{"compound": "Al2O3/In0.5Ga0.5As(001) with the substrate ending in a cation plane", "system": "O atom (bonded to 3 Al at 1.76 to 1.90 Å; 4.1 Å from the defect's centre; 2.8 Å into the amorphous Al2O3 from the interface) at an O vacancy (charge 0; 5.8 Å into the amorphous Al2O3 from the interface) in a stack", "method": "HSE06 ΔSCF", "remark": "atoms' shifts narrowly missed their lab check; one small model of the interface; the alloy is an ordered stand-in", "core-level O 1s binding-energy shift (relative to the mean line inside the amorphous Al2O3 without the defect) [eV]": -0.61}
{"compound": "HfO2/SiO2 on s-Si0.75Ge0.25(001) (pseudomorphic to Si)", "system": "O atom (bonded to 1 Si at 1.56 Å and 1 Hf at 2.01 Å with an angle of 126°; 0.1 Å into the amorphous HfO2 from the SiO2/HfO2 interface nearest the channel's upper face) in a stack", "method": "r2SCAN ΔSCF on HSE06 geometries", "remark": "atoms' shifts narrowly missed their lab check; one small model of the interface; the alloy is an ordered stand-in; includes this model's interface dipole", "core-level O 1s binding-energy shift (relative to the mean line inside the amorphous SiO2 on the channel's upper face) [eV]": -1.61}
{"compound": "La-doped HfO2/SiO2 on Si(001)", "system": "O atom (bonded to 2 Si at 1.61 to 1.62 Å with an angle of 130°; 1.3 Å into the amorphous SiO2 from the SiO2/HfO2 interface nearest the channel's upper face) in a stack", "method": "r2SCAN ΔSCF on HSE06 geometries", "remark": "atoms' shifts narrowly missed their lab check; one small model of the interface", "core-level O 1s binding-energy shift (relative to the mean line inside the amorphous SiO2 on the channel's upper face) [eV]": 0.22}
{"compound": "(001)Si/SiO2 structure (model no. 3)", "system": "O atom (bonded to 2 Si at 1.63 to 1.64 Å with an angle of 131°; 3.5 Å from the defect's centre; 1.7 Å into the Si from the interface) at a Si dangling bond (backed by three Si, a model of the Pb1 centre) (charge -1; 0.7 Å into the Si from the interface) in a stack", "method": "PBEsol ΔSCF on HSE06 geometries", "remark": "atoms' shifts narrowly missed their lab check; one small model of the interface", "core-level O 1s binding-energy shift (relative to the same atom without the defect) [eV]": -0.60, "initial-state part of the O 1s shift (relative to the same atom without the defect) [eV]": -0.49, "final-state (screening) part of the O 1s shift (relative to the same atom without the defect) [eV]": -0.11}
{"compound": "MgO(111) (hydroxylated, bridging OH: 13.1 nm⁻²)", "system": "O atom (in C2F3O2; bonded to C, and to 3 Mg of the surface) of the adsorbed product of the step OH* + CF3COOH → O2CCF3* + H2O, θ = 1.09 nm⁻²", "method": "HSE06 ΔSCF on r2SCAN+rVV10 geometries", "remark": "not checked against measurements; the product may have lower forms", "core-level O 1s binding-energy shift (relative to O bonded to C in gaseous CF3COOH) [eV]": -3.91}
{"compound": "a-In–Ga–Zn–O with cation ratio In:Ga:Zn = 2:1:2", "system": "O atom (neighbours Zn at 1.93 Å (which has 4 O), In at 2.09 Å (5 O), In at 2.14 Å (6 O); 2.01 Å from the defect) at an O vacancy (charge +2; the missing O was bonded to 2 In and 2 Zn; nearest metals Zn at 1.8 Å, In at 2.3 Å, Zn at 2.9 Å, In at 2.9 Å and Zn at 3.2 Å)", "method": "LAK ΔSCF on r2SCAN geometries", "remark": "not checked against measurements; a learned potential made the glass; without the cell's charged background, about 0.2 eV higher per unit of positive charge", "core-level O 1s binding-energy shift (relative to its element's mean in the defect-free film) [eV]": -0.31}
{"compound": "H-covered Ru(0001) (θ = 1 ML, fcc sites)", "system": "O atom (in HO4Ru; bonded to H and Ru) of reacted RuO4 (turned into HO4Ru (with H from the slab, on Ru)), θ = 0.99 nm⁻²", "method": "PBEsol ΔSCF on r2SCAN+rVV10 geometries", "remark": "not checked against measurements; other products may be lower", "core-level O 1s binding-energy shift (relative to O bonded to Ru in gaseous RuO4, after adding the adsorbate-free surface's work function) [eV]": -3.67}
{"compound": "clean (111) surface of iridium", "system": "O atom (bonded to H and C, and to Ir of the surface) of intact adsorbed EtOH, θ = 0.98 nm⁻²", "method": "r2SCAN ΔSCF on r2SCAN+rVV10 geometries", "remark": "not checked against measurements", "core-level O 1s binding-energy shift (relative to O bonded to H and C in gaseous EtOH, after adding the adsorbate-free surface's work function) [eV]": -0.55, "initial-state part of the O 1s shift (relative to O bonded to H and C in gaseous EtOH, after adding the adsorbate-free surface's work function) [eV]": 2.87, "final-state (screening) part of the O 1s shift (relative to O bonded to H and C in gaseous EtOH, after adding the adsorbate-free surface's work function) [eV]": -3.42}
{"compound": "low-density amorphous structure of InGaZnO4 at 5.53 grams per cubic centimetre", "system": "O atom (neighbours In at 2.03 Å (which has 6 O), In at 2.04 Å (5 O), In at 2.07 Å (5 O); 2.66 Å from the defect) at interstitial H (charge -1; as H on metal; nearest metals In at 1.8 Å, In at 2.1 Å, Zn at 2.9 Å, In at 3.4 Å and In at 3.5 Å)", "method": "HSE06 ΔSCF on r2SCAN geometries", "remark": "not checked against measurements; a learned potential made the glass; usually not the lowest form at this charge; without the cell's charged background, about 0.2 eV higher per unit of positive charge", "core-level O 1s binding-energy shift (relative to its element's mean in the defect-free film) [eV]": -0.96}
{"compound": "amorphous ZrO2/amorphous Al2O3 heterostructure", "system": "O atom (bonded to 3 Al at 1.75 to 1.98 Å; 4.5 Å from the defect's centre; 1.9 Å into the amorphous Al2O3 from the interface) at an O vacancy (charge 0; 0.6 Å into the amorphous ZrO2 from the interface) in a stack", "method": "HSE06 ΔSCF", "remark": "atoms' shifts narrowly missed their lab check; one small model of the interface; includes this model's interface dipole", "core-level O 1s binding-energy shift (relative to the mean line inside the amorphous ZrO2 without the defect) [eV]": 0.96}
{"compound": "a-In–Ga–Zn–O with cation ratio In:Ga:Zn = 10:1:1", "system": "O atom (neighbours Ga at 1.89 Å (which has 4 O), Zn at 2.17 Å (4 O), In at 2.18 Å (5 O), In at 2.32 Å (5 O); 2.42 Å from the defect) at an O vacancy (charge +2; the missing O was bonded to 2 In, 1 Ga and 1 Zn; nearest metals Zn at 1.9 Å, In at 2.3 Å, In at 2.5 Å, Ga at 2.5 Å and Ga at 3.6 Å)", "method": "r2SCAN ΔSCF", "remark": "not checked against measurements; a learned potential made the glass; without the cell's charged background, about 0.2 eV higher per unit of positive charge", "core-level O 1s binding-energy shift (relative to its element's mean in the defect-free film) [eV]": 0.69}
{"compound": "adsorbate-free Si(100) with buckled Si-Si dimers in a p(2×2) arrangement", "system": "O atom (bonded to C and Al, and to Si of the surface) of intact adsorbed AlMe2(OiPr), θ = 0.85 nm⁻²", "method": "r2SCAN ΔSCF on r2SCAN+rVV10 geometries", "remark": "not checked against measurements; at best metastable, as a reacted form is lower", "core-level O 1s binding-energy shift (relative to O bonded to C and Al in gaseous AlMe2(OiPr)) [eV]": 0.80, "initial-state part of the O 1s shift (relative to O bonded to C and Al in gaseous AlMe2(OiPr)) [eV]": 2.84, "final-state (screening) part of the O 1s shift (relative to O bonded to C and Al in gaseous AlMe2(OiPr)) [eV]": -2.04}
{"compound": "clean (110) surface of molybdenum", "system": "O atom (bonded to C, and to 2 Mo of the surface; one of 2 alike) of intact adsorbed tricarbonyl(1,3-cyclohexadiene)ruthenium, θ = 0.89 nm⁻²", "method": "RPBE ΔSCF on r2SCAN+rVV10 geometries", "remark": "not checked against measurements", "core-level O 1s binding-energy shift (relative to O bonded to C in gaseous Ru(chd)(CO)3, after adding the adsorbate-free surface's work function) [eV]": -3.19}
{"compound": "amorphous Al2O3 on amorphous InGaZnO4", "system": "O atom (bonded to 3 Al at 1.77 to 2.00 Å; 2.2 Å from the defect's centre; 5.4 Å into the amorphous Al2O3 from the interface) at an O vacancy (charge +2; 5.1 Å into the amorphous Al2O3 from the interface) in a stack", "method": "r2SCAN ΔSCF on HSE06 geometries", "remark": "atoms' shifts narrowly missed their lab check; one small model of the interface; includes a wider rearrangement of the stack; the band offset between the layers probably has the wrong sign", "core-level O 1s binding-energy shift (relative to the mean line inside the amorphous InGaZnO4 without the defect) [eV]": 1.65}
{"compound": "β-gallium oxide", "system": "substitutional As impurity at the Ga site (AsGa), charge 0, on the Ga site with 6 O at 1.94 to 2.07 Å, atom: O with 2 Ga at 1.86 to 2.04 Å and 1 As at 1.91 Å, 1.9 Å from the defect", "method": "r2SCAN ΔSCF", "remark": "such values missed their lab check", "core-level O 1s binding-energy shift (relative to the same site in the perfect crystal) [eV]": 0.32, "core-level O 1s binding-energy shift (relative to the mean over O's sites in the perfect crystal) [eV]": 0.10, "initial-state part of the O 1s shift (relative to the same site in the perfect crystal) [eV]": 0.65, "final-state (screening) part of the O 1s shift (relative to the same site in the perfect crystal) [eV]": -0.33}
{"compound": "α-cristobalite SiO2(101) surface with 4.9 single silanol groups per nm²", "system": "O atom (in C7H12HfNO; bonded to H and Hf; accepting an H bond from O, donating an H bond to O) of the adsorbed product of the step O-Hf(C5H5)(NMe2)2* + H2O → O-Hf(C5H5)(NMe2)(OH)* + HNMe2 (earlier: HfCp(NMe2)3 binds at O-H and loses NMe2 as HNMe2), θ = 0.61 nm⁻²", "method": "PBEsol ΔSCF on r2SCAN+rVV10 geometries", "remark": "not checked against measurements; the product may have lower forms", "core-level O 1s binding-energy shift (relative to O bonded to 2 H in gaseous H2O) [eV]": -2.57}
{"compound": "sapphire (alumina)", "system": "O self-interstitial neighboring an O self-interstitial (O_{i}–O_{i}), charge 0, atom: O with 4 Al at 1.80 to 2.12 Å and 1 O at 2.19 Å, 2.5 Å from the defect", "method": "PBEsol ΔSCF on r2SCAN geometries", "remark": "such values missed their lab check", "core-level O 1s binding-energy shift (relative to the perfect crystal) [eV]": -0.55}
{"compound": "c-indium oxide", "system": "substitutional Ga impurity at the In site (GaIn), charge 0, on the In site with 6 O at 2.18 Å, atom: O with 1 Ga at 2.05 Å and 3 In at 2.15 to 2.23 Å, 2.0 Å from the defect", "method": "r2SCAN ΔSCF", "remark": "such values missed their lab check", "core-level O 1s binding-energy shift (relative to the perfect crystal) [eV]": -0.07, "initial-state part of the O 1s shift (relative to the perfect crystal) [eV]": -0.05, "final-state (screening) part of the O 1s shift (relative to the perfect crystal) [eV]": -0.02}
{"compound": "a-InZnO (In:Zn = 1:5)", "system": "O atom (neighbours Zn at 1.84 Å (which has 3 O), Zn at 1.96 Å (4 O), Zn at 1.99 Å (3 O), Zn at 2.03 Å (4 O); 1.88 Å from the defect) at an O vacancy (charge 0; the missing O was bonded to 1 In and 4 Zn; nearest metals Zn at 1.7 Å, Zn at 1.7 Å, In at 2.3 Å, Zn at 2.3 Å and Zn at 2.4 Å)", "method": "HSE06 ΔSCF on r2SCAN geometries", "remark": "not checked against measurements; a learned potential made the glass; it may ionize in a larger cell", "core-level O 1s binding-energy shift (relative to its element's mean in the defect-free film) [eV]": 0.12}
{"compound": "a-In–Ga–Zn–O with cation ratio In:Ga:Zn = 5:1:3", "system": "O atom (of a hydroxyl; neighbours Zn at 2.07 Å (which has 4 O), In at 2.19 Å (6 O), In at 2.29 Å (6 O); H at 0.987 Å; 0.99 Å from the defect) at interstitial H (charge -1; as a hydroxyl; nearest metals Zn at 2.4 Å, Zn at 2.4 Å, In at 2.7 Å, In at 2.7 Å and Ga at 2.7 Å)", "method": "r2SCAN ΔSCF", "remark": "a learned potential made the glass; it may ionize in a larger cell; metals trap two of the electrons, and in HSE06 such forms are almost never as stable as charge +1; without the cell's charged background, about 0.2 eV higher per unit of positive charge", "core-level O 1s binding-energy shift (relative to its element's mean in the defect-free film) [eV]": 1.91}
{"compound": "TiSi2(001) (Strukturbericht C54, clean surface)", "system": "O atom (bonded to H and C, and to Ti of the surface) of intact adsorbed MeOH, θ = 0.64 nm⁻²", "method": "RPBE ΔSCF on r2SCAN+rVV10 geometries", "remark": "not checked against measurements; the thin slab distorts; the surface is metastable, as it has a lower form", "core-level O 1s binding-energy shift (relative to O bonded to H and C in gaseous MeOH, after adding the adsorbate-free surface's work function) [eV]": -1.22}
{"compound": "hydroxylated monoclinic HfO2(-111) surface (2.3 terminal OH/nm², 2.3 bridging OH/nm²)", "system": "O atom (in HMoO3; bonded to H and Mo) of the adsorbed product of the step O-MoO2Cl* + H2O → O-MoO2(OH)* + HCl (earlier: MoO2Cl2 binds at O-H and loses Cl as HCl), θ = 0.76 nm⁻²", "method": "r2SCAN ΔSCF on r2SCAN+rVV10 geometries", "remark": "not checked against measurements; the product may have lower forms", "core-level O 1s binding-energy shift (relative to O bonded to Mo in gaseous MoO2Cl2) [eV]": -0.91, "initial-state part of the O 1s shift (relative to O bonded to Mo in gaseous MoO2Cl2) [eV]": -0.61, "final-state (screening) part of the O 1s shift (relative to O bonded to Mo in gaseous MoO2Cl2) [eV]": -0.30}
{"compound": "a-In–Ga–Zn–O with cation ratio In:Ga:Zn = 5:1:6", "system": "O atom (neighbours Zn at 1.92 Å (which has 4 O), In at 2.15 Å (5 O), In at 2.25 Å (6 O), In at 2.33 Å (6 O)), melt-quench model no. 4, without defects", "method": "LAK ΔSCF on r2SCAN geometries", "remark": "not checked against measurements; a learned potential made the glass", "core-level O 1s binding-energy shift (relative to its element's mean in the defect-free film) [eV]": 0.13}
{"compound": "amorphous HfO2/amorphous InGaZn4O7 heterostructure", "system": "O atom (bonded to 2 Zn at 1.95 to 2.10 Å, 1 In at 2.12 Å and 1 Hf at 2.29 Å; 0.9 Å into the amorphous InGaZn4O7 from the interface) in a stack", "method": "r2SCAN ΔSCF on HSE06 geometries", "remark": "atoms' shifts narrowly missed their lab check; one small model of the interface", "core-level O 1s binding-energy shift (relative to the mean line inside the amorphous InGaZn4O7) [eV]": 0.09}